First-principles data

HSE12s run on diiron silicide in P-3m1, no. 164, Ga_Si defect, 1 of 12 replaced finished: N(E) within ~0.4 eV of EF = 0.321 states/eV per atom, spin polarisation in the vicinity of the Fermi level = -42.05 %, total spin moment per cell = 60.42 μ_B, max. atomic spin moment ms = 3.133 μ_B
DFT (LDA) run on Sc3Pd2Al4 in P-6 finished: N(E) within ~0.4 eV of EF = 0.459 states/eV per atom